- Ti4NiAg (P4/mmm): LDA (remark: doubtful: it includes the strain energy of another functional's geometry) E_f -0.19 eV per atom
- Mn6InGa3Al2 (Cm): LDA (remark: doubtful: it includes the strain energy of another functional's geometry) E_f 0.01 eV per atom
- tetragonal PdMn2Sc3 (P4/mmm): MACE-MPA-0 (machine-learned potential) E_f -0.29 eV per atom
- AuBi2F8 (C2/m): WC E_f -1.99 eV per atom
- monoclinic VMo2Nb3C2N4 (Cm): r²SCAN+rVV10 E_f -0.74 eV per atom
- trigonal MgRaAsH (P3m1): PET-MAD-S 1.6 (machine-learned potential) E_f -0.88 eV per atom
- TaV3Co4Ge4 (P-1): MACE-MPA-0 (machine-learned potential) E_f -0.34 eV per atom
- Co5NiSe8 (F-43m): MACE-MPA-0 (machine-learned potential) E_f -0.32 eV per atom
- B2 CaO: LDA (remark: doubtful: it includes the strain energy of another functional's geometry) E_f -2.87 eV per atom [experiment: CaO (lime, Fm-3m): formation enthalpy -635.09 kJ/mol (298 K, calorimetry)]
- orthorhombic CIAs (Pmmn): r²SCAN+D3(BJ) E_f 1.04 eV per atom
- Cd6S2SeTe3 (C2/m): PBEsol E_f -0.35 eV per atom
- orthorhombic Ru8Ir4AlTaTi2 (Fmm2): PBEsol E_f -0.32 eV per atom
- tetragonal V8N (P4_2/mnm): HSE06 E_f -0.41 eV per atom
- CaPS3 (R-3): PET-OMAD-S (machine-learned potential) (remark: doubtful: it includes the strain energy of another functional's geometry) E_f -1.06 eV per atom
- W5CoRu5Pt (Imm2): r2SCAN E_f 0.05 eV per atom
- trigonal In3Cu3Pd4Ni2 (P3m1): LDA (remark: doubtful: it includes the strain energy of another functional's geometry) E_f -0.20 eV per atom